Simulation summary

crystal & case & theory & remark & peak cross-section of the O K-edge absorption (1st of 3 peaks) [Mb] & peak cross-section of the O K-edge absorption (2nd of 3 peaks) [Mb] & peak cross-section of the O K-edge absorption (3rd of 3 peaks) [Mb] \\
\hline
a-In–Ga–Zn–O with cation ratio In:Ga:Zn = 1:1:4 & O atom (neighbours Ga at 1.84 Å (which has 3 O), Zn at 1.96 Å (4 O), In at 2.07 Å (6 O); 3.0 Å from the defect) at an O vacancy (charge 0; the missing O was bonded to 1 Ga and 2 Zn; nearest metals Zn at 1.5 Å, Ga at 1.6 Å, Zn at 1.8 Å, Zn at 3.4 Å and In at 3.6 Å), smeared by 1 eV, energy axis anchored to the peak position measured for ZnO & r²SCAN with a full core hole & not checked against measurements; a learned potential made the glass & 0.73 & 0.90 & 0.45 \\